Calculated properties

r²SCAN+rVV10 predicts that silver magnesium tin selenide (Ag<sub>2</sub>MgSnSe<sub>4</sub>) [I-4, #82] has a highest phonon frequency of 298 cm-1, a highest longitudinal phonon frequency at gamma of 298 cm-1, a mean phonon frequency of 138 cm-1, a Debye temperature of the mean phonon frequency of 264 K, a widest phonon gap of 34 cm-1 and a zero point energy of 25.6 meV/atom.